Y5Os2O12 [C2/m, no. 12] by DFT (r2SCAN) → bulk modulus 174 GPa